Simulation summary

According to PBE, Sr4SSe3 (space group R-3m) (+1% uniaxial strain along [11-20]) (remark: doubtful: the result may have an error that comes from the set-up or the analysis) has an electron band mass of 0.40 mₑ.

At the PBE+D3(BJ) level, tetragonal BiOBr (space group P4/nmm) (+2.4% (001) biaxial strain, out-of-plane dimension fixed) shows an electron band mass of 0.38 mₑ.

According to PBE+D3, ordered InP0.75As0.25 (space group Cm) has an electron band mass of 0.03 mₑ.

At the PBEsol level, RbLaS2 (space group R-3m) ([0001] axis strained uniaxially by -0.8%) shows an electron band mass of 0.64 mₑ.

At the r2SCAN level, ScPb2NbO6 (space group P4/mmm) (remark: doubtful) shows an electron band mass of 0.47 mₑ.

According to PBE, BeCd2HgTe4 (space group Pm) (+0.75% biaxial strain parallel to (010)) has an electron band mass of 0.06 mₑ.

According to LDA, ordered Hf0.75Zr0.25O2 (space group P-42m) ([001] axis strained uniaxially by -3%) has an electron band mass of 0.78 mₑ.

At the r2SCAN level, ordered Sc0.5In0.5N (space group P3m1) shows an electron band mass of 0.22 mₑ.

According to GLLB-SC, ordered SrBr1.5I0.5 (space group P-6m2) (+1.5% biaxial strain parallel to (10-10)) has an electron band mass of 0.44 mₑ.

According to vdW-DF-C09, WMoO6 (space group Cmm2) (+1% uniaxial strain along [100]) (remark: doubtful) has an electron band mass of 0.43 mₑ.

According to r2SCAN, InAl2GaAs3Sb (space group P1) (P1 order with 58% unlike pairs) has an electron band mass of 0.08 mₑ.

At the PBE level, Ti3SiO8 (space group C2/m) (remark: doubtful) shows an electron band mass of 0.93 mₑ.

At the r2SCAN level, TaNb2AsO10 (space group Pm) ([010] axis strained uniaxially by -2%) shows an electron band mass of 0.76 mₑ.

At the LAK level, MgGeNP (space group P3m1) shows an electron band mass of 0.34 mₑ.

At the PBEsol level, Hf2GeSiO8 (space group Cmm2) (+3.6% shear strain between [001] and [100]) shows an electron band mass of 0.59 mₑ.

According to LDA, Sn2Pb3SeTe4 (space group Cm) (remark: doubtful: the gap is so narrow that the bands may be inverted) has an electron band mass of 0.21 mₑ.